Relaxed structures from a DFT study of In at the coincidence interface of Cu(001) with TiN(001)

They can include metastable forms and reference structures, such as a clean host or a free molecule. Learned potentials proposed many of the starting structures, and made any amorphous part.

A slab (Cu104InN36Ti36), relaxed in r2SCAN with the first 31 atoms held:
177
Lattice="-7.5849 5.0566 0 -5.0566 -7.5849 0 0 0 35.75" pbc="T T F"
Ti -5.434 -5.484 12.796
N -3.381 -5.057 12.801
Ti -8.009 -3.838 12.8
Ti -3.754 -2.96 12.795
Ti -10.541 -2.147 12.797
Ti -6.322 -1.265 12.835
Ti -2.104 -0.383 12.797
N -0.001 -0.001 12.756
Ti -8.89 0.43 12.795
Ti -4.635 1.309 12.8
N -2.529 1.681 12.799
N -9.263 2.527 12.801
Ti -7.211 2.954 12.796
N -5.06 3.374 12.799
N -5.921 -3.395 12.881
N -8.451 -1.667 12.879
N -4.193 -0.863 12.879
N -6.724 0.865 12.881
Cu -6.232 -3.709 14.977
Cu -8.767 -1.352 14.977
Cu -3.877 -1.178 14.977
Cu -6.413 1.179 14.977
Cu -6.346 -6.317 15.24
Cu -1.272 -1.289 15.243
Cu -11.373 -1.241 15.243
Cu -6.299 3.787 15.24
Cu -8.835 -3.83 15.317
Cu -3.756 -3.778 15.316
Cu -8.888 1.248 15.316
Cu -3.809 1.3 15.317
Cu -6.322 -1.265 15.42
N -5.481 -5.481 6.497
N -8.009 -3.793 6.5
N -3.796 -2.952 6.499
N -10.537 -2.108 6.498
N -6.323 -1.266 6.51
N -2.108 -0.424 6.498
N -8.85 0.419 6.499
N -4.637 1.261 6.5
N -7.164 2.948 6.497
Ti -1.691 -2.531 6.649
Ti -10.955 -0.001 6.649
Ti -0.002 -0.002 6.641
Ti -2.531 1.687 6.649
Ti -5.058 3.366 6.649
Ti -5.899 -3.369 6.662
Ti -8.425 -1.69 6.662
Ti -4.22 -0.843 6.662
Ti -6.746 0.837 6.662
N -5.9 -3.37 8.628
N -1.689 -2.529 8.605
N -8.426 -1.689 8.629
N -4.219 -0.843 8.629
N -10.956 -0.003 8.605
N -0.002 -0.002 8.594
N -6.745 0.838 8.628
N -2.53 1.685 8.606
N -5.059 3.368 8.606
Ti -5.479 -5.475 8.656
Ti -8.005 -3.793 8.66
Ti -3.796 -2.948 8.66
Ti -10.532 -2.11 8.656
Ti -6.323 -1.266 8.675
Ti -2.113 -0.422 8.656
Ti -8.849 0.416 8.66
Ti -4.64 1.261 8.66
Ti -7.167 2.943 8.656
Ti -5.904 -3.371 10.73
Ti -1.689 -2.527 10.707
Ti -8.428 -1.686 10.731
Ti -4.217 -0.845 10.731
Ti -10.957 -0.004 10.707
Ti -0.002 -0.001 10.709
Ti -6.742 0.84 10.73
Ti -2.529 1.685 10.707
Ti -5.06 3.369 10.707
N -5.477 -5.478 10.764
N -8.006 -3.792 10.776
N -3.797 -2.95 10.773
N -10.534 -2.111 10.765
N -6.323 -1.265 10.804
N -2.111 -0.42 10.765
N -8.849 0.419 10.773
N -4.639 1.261 10.776
N -7.169 2.947 10.764
Cu -7.557 -5.038 17.002
Cu -5.085 -5.046 16.96
Cu -7.585 -2.557 16.999
Cu -10.102 -2.51 16.963
Cu -5.037 -2.53 16.999
Cu -2.554 -2.5 17.001
Cu -10.096 -0.036 17.001
Cu -7.614 -0.008 16.998
Cu -5.063 0.021 17.001
Cu -2.547 -0.026 16.963
Cu -0.004 -0.004 16.988
Cu -7.564 2.509 16.961
Cu -5.093 2.502 17.002
Cu -6.328 -6.333 18.772
Cu -8.866 -3.803 18.78
Cu -6.316 -3.796 18.79
Cu -3.795 -3.812 18.775
Cu -11.39 -1.268 18.77
Cu -8.851 -1.281 18.788
Cu -6.327 -1.271 18.785
Cu -3.803 -1.262 18.789
Cu -1.264 -1.275 18.77
Cu -8.858 1.271 18.776
Cu -6.338 1.252 18.791
Cu -3.787 1.261 18.781
Cu -6.325 3.792 18.772
Cu -7.588 -5.065 20.573
Cu -5.063 -5.072 20.573
Cu -10.13 -2.532 20.57
Cu -7.593 -2.542 20.575
Cu -5.054 -2.541 20.574
Cu -2.54 -2.538 20.572
Cu -10.119 -0.009 20.569
Cu -7.604 -0.007 20.576
Cu -5.062 -0.007 20.575
Cu -2.528 -0.017 20.569
Cu -0.009 -0.01 20.572
Cu -7.594 2.525 20.573
Cu -5.069 2.516 20.572
Cu -8.863 -3.804 22.346
Cu -6.328 -1.276 22.344
Cu -6.329 -6.338 22.362
Cu -6.324 -3.804 22.356
Cu -3.796 -3.806 22.37
Cu -11.388 -1.272 22.362
Cu -8.862 -1.276 22.363
Cu -3.798 -1.279 22.365
Cu -1.275 -1.281 22.366
Cu -3.796 1.247 22.35
Cu -8.865 1.258 22.363
Cu -6.336 1.252 22.355
Cu -6.335 3.782 22.363
Cu -7.596 -5.064 24.135
Cu -10.126 -2.546 24.143
Cu -7.594 -2.542 24.136
Cu -5.068 -2.537 24.15
Cu -7.595 -0.016 24.14
Cu -5.07 -0.014 24.14
Cu -5.064 2.508 24.132
Cu -5.07 -5.069 24.151
Cu -2.539 -2.539 24.18
Cu -10.122 -0.013 24.16
Cu -2.54 -0.015 24.152
Cu -0.012 -0.015 24.152
Cu -7.599 2.507 24.155
Cu -6.33 -6.325 25.938
Cu -8.867 -3.802 25.927
Cu -6.329 -3.803 25.938
Cu -11.394 -1.288 25.934
Cu -8.869 -1.286 25.933
Cu -6.343 -1.277 25.934
Cu -6.324 1.241 25.934
Cu -3.796 1.253 25.926
Cu -6.329 3.766 25.931
Cu -3.804 -3.811 25.953
Cu -3.809 -1.277 25.954
Cu -1.273 -1.276 25.956
Cu -8.862 1.243 25.962
Cu -5.085 -5.055 27.715
Cu -7.59 -5.028 27.671
Cu -10.128 -2.606 27.708
Cu -7.63 -2.531 27.673
Cu -5.151 -2.536 27.695
Cu -10.094 -0.079 27.723
Cu -7.584 -0.019 27.683
Cu -5.071 -0.018 27.679
Cu -0.05 -0.049 27.71
Cu -2.556 0.077 27.698
Cu -7.505 2.501 27.7
Cu -5.027 2.486 27.669
In -2.533 -2.53 28.191
Cu -11.411 -1.314 29.267

A slab (Cu104InN36Ti36), relaxed in r2SCAN with the first 31 atoms held:
177
Lattice="-7.5849 5.0566 0 -5.0566 -7.5849 0 0 0 35.75" pbc="T T F"
Ti -5.434 -5.484 12.796
N -3.381 -5.057 12.801
Ti -8.009 -3.838 12.8
Ti -3.754 -2.96 12.795
Ti -10.541 -2.147 12.797
Ti -6.322 -1.265 12.835
Ti -2.104 -0.383 12.797
N -0.001 -0.001 12.756
Ti -8.89 0.43 12.795
Ti -4.635 1.309 12.8
N -2.529 1.681 12.799
N -9.263 2.527 12.801
Ti -7.211 2.954 12.796
N -5.06 3.374 12.799
N -5.921 -3.395 12.881
N -8.451 -1.667 12.879
N -4.193 -0.863 12.879
N -6.724 0.865 12.881
Cu -6.232 -3.709 14.977
Cu -8.767 -1.352 14.977
Cu -3.877 -1.178 14.977
Cu -6.413 1.179 14.977
Cu -6.346 -6.317 15.24
Cu -1.272 -1.289 15.243
Cu -11.373 -1.241 15.243
Cu -6.299 3.787 15.24
Cu -8.835 -3.83 15.317
Cu -3.756 -3.778 15.316
Cu -8.888 1.248 15.316
Cu -3.809 1.3 15.317
Cu -6.322 -1.265 15.42
N -5.481 -5.48 6.498
N -8.009 -3.792 6.499
N -3.796 -2.951 6.499
N -10.537 -2.108 6.499
N -6.323 -1.266 6.511
N -2.108 -0.424 6.498
N -8.85 0.42 6.499
N -4.637 1.261 6.5
N -7.164 2.949 6.497
Ti -1.691 -2.531 6.649
Ti -10.955 -0.001 6.649
Ti -0.002 -0.002 6.641
Ti -2.531 1.687 6.649
Ti -5.058 3.366 6.649
Ti -5.899 -3.369 6.662
Ti -8.425 -1.69 6.662
Ti -4.22 -0.842 6.662
Ti -6.746 0.837 6.662
N -5.9 -3.369 8.628
N -1.689 -2.529 8.606
N -8.426 -1.688 8.629
N -4.219 -0.843 8.629
N -10.956 -0.002 8.605
N -0.002 -0.002 8.594
N -6.745 0.838 8.628
N -2.53 1.686 8.606
N -5.059 3.368 8.606
Ti -5.478 -5.475 8.656
Ti -8.005 -3.792 8.661
Ti -3.796 -2.948 8.661
Ti -10.532 -2.11 8.656
Ti -6.323 -1.266 8.675
Ti -2.113 -0.422 8.656
Ti -8.85 0.417 8.66
Ti -4.64 1.261 8.66
Ti -7.167 2.944 8.656
Ti -5.904 -3.371 10.73
Ti -1.688 -2.527 10.706
Ti -8.428 -1.686 10.731
Ti -4.218 -0.844 10.732
Ti -10.957 -0.005 10.706
Ti -0.002 -0.001 10.709
Ti -6.741 0.84 10.73
Ti -2.529 1.685 10.707
Ti -5.06 3.369 10.707
N -5.477 -5.478 10.765
N -8.006 -3.792 10.775
N -3.797 -2.949 10.774
N -10.535 -2.111 10.766
N -6.323 -1.265 10.804
N -2.111 -0.42 10.766
N -8.849 0.419 10.774
N -4.639 1.261 10.776
N -7.169 2.947 10.764
Cu -7.555 -5.038 16.999
Cu -5.083 -5.046 16.963
Cu -7.587 -2.557 16.997
Cu -10.103 -2.508 16.963
Cu -5.037 -2.531 16.999
Cu -2.553 -2.5 17.001
Cu -10.096 -0.034 17.003
Cu -7.616 -0.007 16.998
Cu -5.063 0.022 17
Cu -2.546 -0.027 16.963
Cu -0.004 -0.004 16.989
Cu -7.565 2.511 16.96
Cu -5.092 2.504 17.001
Cu -6.33 -6.332 18.772
Cu -8.865 -3.802 18.778
Cu -6.319 -3.794 18.79
Cu -3.795 -3.81 18.778
Cu -11.389 -1.267 18.772
Cu -8.85 -1.281 18.789
Cu -6.328 -1.272 18.78
Cu -3.802 -1.26 18.788
Cu -1.264 -1.275 18.774
Cu -8.859 1.272 18.78
Cu -6.339 1.253 18.787
Cu -3.786 1.264 18.776
Cu -6.324 3.792 18.772
Cu -7.592 -5.064 20.576
Cu -5.067 -5.07 20.57
Cu -10.127 -2.534 20.569
Cu -7.593 -2.54 20.578
Cu -5.059 -2.535 20.572
Cu -2.543 -2.534 20.576
Cu -10.117 -0.01 20.57
Cu -7.597 -0.008 20.573
Cu -5.064 -0.002 20.568
Cu -2.533 -0.011 20.57
Cu -0.009 -0.009 20.57
Cu -7.587 2.524 20.576
Cu -5.066 2.515 20.569
Cu -6.334 -6.333 22.36
Cu -8.863 -3.806 22.352
Cu -6.327 -3.8 22.357
Cu -3.802 -3.803 22.358
Cu -11.388 -1.273 22.355
Cu -8.856 -1.276 22.362
Cu -6.327 -1.269 22.355
Cu -3.808 -1.269 22.365
Cu -1.276 -1.274 22.354
Cu -3.803 1.248 22.36
Cu -8.856 1.256 22.352
Cu -6.327 1.25 22.365
Cu -6.328 3.78 22.361
Cu -7.601 -5.064 24.142
Cu -5.074 -5.068 24.14
Cu -10.119 -2.54 24.14
Cu -7.59 -2.543 24.142
Cu -2.538 -2.537 24.143
Cu -10.123 -0.006 24.139
Cu -0.011 -0.017 24.14
Cu -7.599 2.513 24.144
Cu -5.069 -2.536 24.151
Cu -7.593 -0.011 24.151
Cu -5.069 -0.012 24.18
Cu -2.542 -0.014 24.152
Cu -5.065 2.511 24.151
Cu -6.331 -6.342 25.927
Cu -8.862 -3.789 25.943
Cu -6.333 -3.821 25.943
Cu -3.814 -3.808 25.929
Cu -11.39 -1.276 25.908
Cu -8.863 -1.27 25.928
Cu -1.261 -1.279 25.941
Cu -8.878 1.252 25.942
Cu -6.324 3.782 25.928
Cu -6.332 -1.282 25.954
Cu -3.8 -1.275 25.955
Cu -6.34 1.25 25.955
Cu -3.804 1.256 25.953
Cu -7.615 -5.068 27.685
Cu -5.112 -5.095 27.699
Cu -5.063 -2.621 27.698
Cu -10.085 -2.516 27.699
Cu -7.581 -2.545 27.685
Cu -2.539 -2.526 27.683
Cu -10.152 0.028 27.7
Cu -7.679 -0.023 27.698
Cu -2.459 -0.006 27.699
Cu -7.601 2.499 27.685
Cu -5.076 2.596 27.696
Cu -7.572 5.001 27.696
In -5.069 -0.011 28.183
Cu -11.394 -1.279 29.263

A slab (Cu105InN36Ti36), relaxed in r2SCAN with the first 31 atoms held:
178
Lattice="-7.5849 5.0566 0 -5.0566 -7.5849 0 0 0 35.75" pbc="T T F"
Ti -5.434 -5.484 12.796
N -3.381 -5.057 12.801
Ti -8.009 -3.838 12.8
Ti -3.754 -2.96 12.795
Ti -10.541 -2.147 12.797
Ti -6.322 -1.265 12.835
Ti -2.104 -0.383 12.797
N -0.001 -0.001 12.756
Ti -8.89 0.43 12.795
Ti -4.635 1.309 12.8
N -2.529 1.681 12.799
N -9.263 2.527 12.801
Ti -7.211 2.954 12.796
N -5.06 3.374 12.799
N -5.921 -3.395 12.881
N -8.451 -1.667 12.879
N -4.193 -0.863 12.879
N -6.724 0.865 12.881
Cu -6.232 -3.709 14.977
Cu -8.767 -1.352 14.977
Cu -3.877 -1.178 14.977
Cu -6.413 1.179 14.977
Cu -6.346 -6.317 15.24
Cu -1.272 -1.289 15.243
Cu -11.373 -1.241 15.243
Cu -6.299 3.787 15.24
Cu -8.835 -3.83 15.317
Cu -3.756 -3.778 15.316
Cu -8.888 1.248 15.316
Cu -3.809 1.3 15.317
Cu -6.322 -1.265 15.42
In -2.121 -0.42 4.249
N -5.468 -5.461 6.515
N -8.008 -3.792 6.502
N -3.807 -2.968 6.518
N -10.538 -2.107 6.502
N -6.322 -1.264 6.513
N -2.11 -0.422 6.532
N -8.85 0.422 6.502
N -4.654 1.274 6.518
N -7.146 2.938 6.514
Ti -7.597 -5.847 6.611
Ti -12.592 -2.519 6.602
Ti -4.269 -0.849 6.623
Ti -9.265 2.478 6.612
Ti -3.38 -5.048 6.65
Ti -5.89 -3.374 6.663
Ti -8.424 -1.688 6.663
Ti -6.74 0.848 6.663
Ti -5.065 3.355 6.651
N -3.371 -5.058 8.607
N -5.9 -3.368 8.63
N -1.689 -2.529 8.594
N -8.427 -1.687 8.629
N -4.218 -0.842 8.615
Ti -2.109 -0.421 8.584
N -0.001 0 8.582
N -6.745 0.84 8.631
N -2.53 1.686 8.594
N -5.059 3.369 8.608
Ti -5.486 -5.486 8.659
Ti -8.005 -3.789 8.665
Ti -3.789 -2.936 8.664
Ti -10.532 -2.109 8.661
Ti -6.324 -1.265 8.681
Ti -8.849 0.418 8.666
Ti -4.629 1.255 8.664
Ti -7.179 2.953 8.658
Ti -3.375 -5.059 10.708
Ti -5.901 -3.372 10.731
Ti -1.688 -2.524 10.715
Ti -8.427 -1.686 10.729
Ti -4.217 -0.843 10.742
Ti -0.002 0 10.716
Ti -6.74 0.843 10.73
Ti -2.529 1.687 10.715
Ti -5.061 3.367 10.709
N -5.478 -5.48 10.764
N -8.005 -3.793 10.775
N -3.795 -2.947 10.773
N -10.537 -2.11 10.764
N -6.32 -1.265 10.803
N -2.112 -0.419 10.756
N -8.85 0.421 10.773
N -4.637 1.26 10.775
N -7.171 2.95 10.763
Cu -7.554 -5.035 16.999
Cu -5.081 -5.043 16.962
Cu -7.584 -2.554 16.998
Cu -10.1 -2.506 16.962
Cu -5.034 -2.526 16.999
Cu -2.552 -2.497 17
Cu -10.094 -0.032 17.002
Cu -7.612 -0.003 16.998
Cu -5.061 0.024 17.001
Cu -2.545 -0.024 16.962
Cu -0.003 -0.001 16.988
Cu -7.563 2.513 16.961
Cu -5.091 2.505 17.001
Cu -6.325 -6.327 18.77
Cu -8.862 -3.797 18.777
Cu -6.313 -3.789 18.788
Cu -3.791 -3.805 18.776
Cu -11.385 -1.262 18.768
Cu -8.847 -1.276 18.787
Cu -6.324 -1.266 18.783
Cu -3.798 -1.255 18.79
Cu -1.26 -1.269 18.771
Cu -8.854 1.277 18.777
Cu -6.335 1.26 18.79
Cu -3.782 1.269 18.779
Cu -6.32 3.798 18.77
Cu -7.583 -5.054 20.573
Cu -5.059 -5.064 20.569
Cu -10.123 -2.524 20.568
Cu -7.59 -2.535 20.575
Cu -5.052 -2.532 20.572
Cu -2.534 -2.529 20.572
Cu -10.114 -0.004 20.569
Cu -7.596 0 20.572
Cu -5.059 0.005 20.57
Cu -2.522 -0.003 20.57
Cu -0.001 0.001 20.568
Cu -7.584 2.535 20.572
Cu -5.061 2.528 20.57
Cu -6.325 -1.264 22.345
Cu -6.321 -6.322 22.363
Cu -8.856 -3.792 22.354
Cu -6.319 -3.794 22.358
Cu -3.793 -3.8 22.36
Cu -11.381 -1.264 22.364
Cu -8.855 -1.267 22.364
Cu -3.795 -1.263 22.354
Cu -1.264 -1.264 22.357
Cu -8.854 1.266 22.354
Cu -6.325 1.265 22.355
Cu -3.79 1.264 22.35
Cu -6.322 3.796 22.363
Cu -7.591 -5.053 24.145
Cu -7.582 -2.531 24.145
Cu -5.059 -2.525 24.142
Cu -2.53 -2.525 24.145
Cu -7.586 -0.002 24.142
Cu -5.06 0 24.141
Cu -2.533 0 24.143
Cu -7.59 2.524 24.146
Cu -5.059 2.524 24.142
Cu -5.061 -5.055 24.155
Cu -10.114 -2.53 24.155
Cu -10.113 0.001 24.154
Cu -0.004 -0.002 24.155
Cu -6.326 -6.319 25.941
Cu -8.857 -3.788 25.945
Cu -6.318 -3.796 25.945
Cu -3.794 -3.792 25.943
Cu -11.38 -1.263 25.939
Cu -8.849 -1.267 25.943
Cu -6.322 -1.266 25.938
Cu -3.795 -1.261 25.938
Cu -1.263 -1.261 25.945
Cu -8.856 1.259 25.945
Cu -6.325 1.261 25.938
Cu -3.796 1.265 25.938
Cu -6.323 3.791 25.942
Cu -7.602 -5.055 27.675
Cu -5.087 -5.032 27.706
Cu -10.09 -2.553 27.706
Cu -7.573 -2.531 27.676
Cu -5.054 -2.518 27.675
Cu -2.529 -2.515 27.675
Cu -10.092 0.026 27.706
Cu -7.577 -0.005 27.676
Cu -5.059 0 27.673
Cu -2.541 0.004 27.676
Cu -0.027 -0.027 27.703
Cu -7.59 2.515 27.676
Cu -5.065 2.517 27.674
Cu -11.383 -1.265 29.241

A slab (Cu104InN36Ti36), relaxed in r2SCAN with the first 31 atoms held:
177
Lattice="-7.5849 5.0566 0 -5.0566 -7.5849 0 0 0 35.75" pbc="T T F"
Ti -5.434 -5.484 12.796
N -3.381 -5.057 12.801
Ti -8.009 -3.838 12.8
Ti -3.754 -2.96 12.795
Ti -10.541 -2.147 12.797
Ti -6.322 -1.265 12.835
Ti -2.104 -0.383 12.797
N -0.001 -0.001 12.756
Ti -8.89 0.43 12.795
Ti -4.635 1.309 12.8
N -2.529 1.681 12.799
N -9.263 2.527 12.801
Ti -7.211 2.954 12.796
N -5.06 3.374 12.799
N -5.921 -3.395 12.881
N -8.451 -1.667 12.879
N -4.193 -0.863 12.879
N -6.724 0.865 12.881
Cu -6.232 -3.709 14.977
Cu -8.767 -1.352 14.977
Cu -3.877 -1.178 14.977
Cu -6.413 1.179 14.977
Cu -6.346 -6.317 15.24
Cu -1.272 -1.289 15.243
Cu -11.373 -1.241 15.243
Cu -6.299 3.787 15.24
Cu -8.835 -3.83 15.317
Cu -3.756 -3.778 15.316
Cu -8.888 1.248 15.316
Cu -3.809 1.3 15.317
Cu -6.322 -1.265 15.42
N -5.481 -5.481 6.498
N -8.009 -3.793 6.5
N -3.796 -2.952 6.5
N -10.537 -2.108 6.498
N -6.323 -1.266 6.511
N -2.108 -0.424 6.498
N -8.849 0.419 6.499
N -4.637 1.26 6.5
N -7.165 2.948 6.498
Ti -1.691 -2.531 6.649
Ti -10.954 -0.001 6.649
Ti -0.002 -0.002 6.641
Ti -2.531 1.687 6.649
Ti -5.058 3.365 6.649
Ti -5.899 -3.369 6.662
Ti -8.425 -1.69 6.662
Ti -4.22 -0.843 6.662
Ti -6.746 0.836 6.662
N -5.9 -3.37 8.629
N -1.689 -2.53 8.606
N -8.426 -1.689 8.629
N -4.219 -0.843 8.629
N -10.956 -0.003 8.605
N -0.002 -0.002 8.594
N -6.745 0.838 8.629
N -2.53 1.685 8.606
N -5.059 3.368 8.606
Ti -5.478 -5.475 8.656
Ti -8.005 -3.793 8.661
Ti -3.796 -2.948 8.66
Ti -10.532 -2.11 8.656
Ti -6.323 -1.266 8.675
Ti -2.113 -0.422 8.656
Ti -8.849 0.416 8.66
Ti -4.64 1.261 8.661
Ti -7.167 2.943 8.656
Ti -5.904 -3.372 10.73
Ti -1.688 -2.527 10.706
Ti -8.428 -1.687 10.731
Ti -4.217 -0.845 10.732
Ti -10.957 -0.005 10.707
Ti -0.002 -0.001 10.709
Ti -6.741 0.84 10.73
Ti -2.529 1.685 10.708
Ti -5.06 3.369 10.708
N -5.477 -5.479 10.764
N -8.006 -3.792 10.775
N -3.797 -2.95 10.774
N -10.535 -2.111 10.765
N -6.322 -1.266 10.804
N -2.111 -0.42 10.765
N -8.849 0.419 10.774
N -4.639 1.261 10.776
N -7.169 2.947 10.764
Cu -7.553 -5.036 17
Cu -5.082 -5.044 16.961
Cu -7.584 -2.555 16.998
Cu -10.1 -2.507 16.962
Cu -5.034 -2.527 16.999
Cu -2.552 -2.497 17.001
Cu -10.095 -0.033 17
Cu -7.612 -0.004 16.997
Cu -5.061 0.024 17.001
Cu -2.545 -0.024 16.962
Cu -0.003 -0.001 16.988
Cu -7.564 2.513 16.961
Cu -5.09 2.505 17.001
Cu -6.325 -6.328 18.772
Cu -8.862 -3.798 18.777
Cu -6.312 -3.792 18.789
Cu -3.793 -3.808 18.775
Cu -11.387 -1.263 18.769
Cu -8.848 -1.276 18.785
Cu -6.324 -1.267 18.78
Cu -3.798 -1.254 18.789
Cu -1.26 -1.267 18.772
Cu -8.855 1.275 18.776
Cu -6.334 1.259 18.787
Cu -3.78 1.267 18.779
Cu -6.321 3.798 18.77
Cu -7.582 -5.056 20.576
Cu -5.06 -5.067 20.576
Cu -10.123 -2.526 20.567
Cu -7.588 -2.535 20.57
Cu -5.052 -2.532 20.569
Cu -2.535 -2.53 20.566
Cu -10.114 -0.007 20.568
Cu -7.596 -0.002 20.569
Cu -5.059 0.006 20.567
Cu -2.522 -0.002 20.575
Cu -0.002 0 20.575
Cu -7.585 2.533 20.568
Cu -5.061 2.525 20.566
Cu -8.857 -3.792 22.349
Cu -6.321 -1.262 22.342
Cu -8.856 1.262 22.349
Cu -6.323 -6.323 22.378
Cu -6.32 -3.787 22.359
Cu -3.79 -3.795 22.354
Cu -11.374 -1.268 22.368
Cu -8.847 -1.272 22.36
Cu -3.799 -1.265 22.352
Cu -1.268 -1.274 22.356
Cu -6.329 1.264 22.353
Cu -3.797 1.265 22.353
Cu -6.319 3.786 22.358
Cu -7.622 -5.028 24.143
Cu -5.035 -5.024 24.139
Cu -10.101 -0.008 24.15
Cu -7.586 -0.005 24.138
Cu -5.068 0.009 24.147
Cu -2.557 -0.029 24.139
Cu -7.56 5.021 24.14
Cu -10.095 -2.541 24.157
Cu -7.572 -2.525 24.152
Cu -5.055 -2.509 24.152
Cu -2.537 -2.541 24.156
Cu -7.603 2.512 24.151
Cu -5.076 2.527 24.153
Cu -8.862 -3.785 25.977
Cu -3.798 -3.795 25.969
Cu -6.311 -3.707 26.003
Cu -1.27 -1.357 26.001
Cu -11.284 -1.272 25.966
Cu -8.815 -1.284 25.959
Cu -3.797 -1.257 25.965
Cu -6.311 -1.229 25.953
Cu -8.874 1.215 25.959
Cu -6.364 1.27 25.952
Cu -3.88 1.274 25.992
Cu -6.329 3.787 25.967
In -6.311 -6.322 26.085
Cu -2.553 -2.583 27.733
Cu -7.552 -2.498 27.736
Cu -5.04 -2.431 27.735
Cu -7.584 -0.022 27.717
Cu -5.107 0.043 27.729
Cu -7.626 2.442 27.734
Cu -5.137 2.542 27.731
Cu -7.71 -4.972 27.817
Cu -10.045 -2.562 27.765
Cu -2.632 -0.105 27.818
Cu -10.064 -0.005 27.755
Cu -5.011 -4.892 27.862
Cu -7.529 4.89 27.852
Cu -11.353 -1.274 29.305
